Calculated properties

V5Ga2Si (vanadium gallium silicide) in Fmmm, neutral antisite silicon on the gallium sublattice (Si_Ga), 32-atom simulation cell, with respect to the elemental phases | DFT (r2SCAN) | defect formation enthalpy ΔH_f: -1.1 eV
Al5As4Bi in I-4 | GFN1-xTB (tight binding) | V/N: 24 Å3/atom
Ruddlesden-Popper Ba2ZrO4 in I4/mmm, Ti substituting for Ba, 1 in 10 | vdW-DF2 (remark: doubtful: the moment doesn't fit the electron count, so bands are partly filled on this k-mesh) | net spin magnetic moment per cell: 1.779 μ_B | highest spin moment of any atom: 0.911 μ_B
Ca2RhF8 (calcium rhodium fluoride) in C2/m | DFT-PBEsol | V/N: 13 Å3/atom
SrMg5S6 (strontium magnesium sulfide) in C2/m | hybrid DFT (HSE06) | V/N: 19 Å3/atom
CuHg2AlS4 (copper mercury aluminum sulfide) in I-4, gold at the mercury position (Au_Hg) (site 2 of 2), 1 in every 10 substituted | DFT-PBEsol | calculated energy gap between occupied and unoccupied states: 0.000 eV
Ti2NbSn intermetallic in Ama2, (110) facet, t_film = 10.7 Å | N12 | work function φ: 3.6 eV
NaHClBr (010) surface in Cm, t_film = 6.6 Å | hybrid DFT (HSE06) | ionization energy: 7.2 eV
BaBr2F8 in I-4, neutral fluorine vacancy defect (Vac_F) (site 3 of 4), 44-atom simulation cell | DFT (r2SCAN) | average displacement of first-nearest-neighbor atoms away from the defect site: 0.033 Å | largest displacement magnitude among host-lattice atoms: 0.622 Å
CaBi2F8 (calcium bismuth fluoride), slab model of the (100) surface, thickness ≈ 8 Å, indices referred to the ordered cell, Br substituted for the outermost F | DFT (LDA) | density of states N(E) averaged over approximately E_F ± 0.2 eV: 0.284 states/eV per atom
HfTi2SiO8 in Cmm2, bismuth at the titanium position (Bi_Ti) (site 2 of 2), 1 in every 4 substituted | DFT-PBEsol (remark: doubtful) | calculated largest energy gap near the Fermi level: 0.508 eV
TaWMo2Se8 (tantalum tungsten molybdenum selenide) in Cm | optB88-vdW | density of states N(E) averaged over approximately E_F ± 0.4 eV: 0.325 states/eV per atom